We ran HISS on phosphorus on the hafnium site in monoclinic HfO2 (space group P2_1/c) (net spin 0 μB at charge +1 and 1 μB at charge 0, in a metastable form at charge +1) (remark: one charge is never the lowest (negative U); the carrier changes its orbital on the way; one vibration describes it poorly; the host also self-traps holes; such barriers missed their lab check, and real ones can be far lower) and found that its ΔEb for hole capture, q = 0 (classical, from potential energy curves along the configuration coordinate) is 0.28 eV.